{"formula": "calcite-type CrBO₃", "xc": "r²SCAN+U+rVV10", "net moment [μB per atom]": 0.00}
{"formula": "NaCuTa₂N₄", "sg": "P3̄m1", "xc": "r2SCAN", "net moment [μB per atom]": 0.00}